We ran transition-state theory on ωB97M-V//r2SCAN+rVV10 on the reaction O-Mo(NtBu)2(NMe2)* + H2O → O-Mo(NtBu)(NHtBu)(NMe2)(OH)* (addition across a double bond; following O-H* + Mo(NtBu)2(NMe2)2 → O-Mo(NtBu)2(NMe2)* + HNMe2; the grafted Mo is bonded to one O of the surface) on α-cristobalite SiO$_2$(101) with 4.9 single Si-OH groups per nm² (1.63 nm² surface cell) (remark: not checked against measurements) and found that its lg(r/s⁻¹) per free surface site, gas → TS, 1 Torr, 100 °C is 1.9, its lg(r/s⁻¹) per free surface site, gas → TS, 1 Torr, 200 °C is 1.8, its lg(r/s⁻¹) per free surface site, gas → TS, 1 Torr, 300 °C is 1.8, its lg(r/s⁻¹) per free surface site, gas → TS, 1 Torr, 400 °C is 1.8, its log10[k(100 °C)/s⁻¹], starting from the adsorbed state is 4.9 and its log10[k(200 °C)/s⁻¹], starting from the adsorbed state is 6.5.